First-principles data

At the r²SCAN level, Y3ScO6 (space group R3) ((10-10) in-plane biaxial strain of +1%) (remark: doubtful) shows a harmonic mean of the directional hole effective masses of 2.391 m0.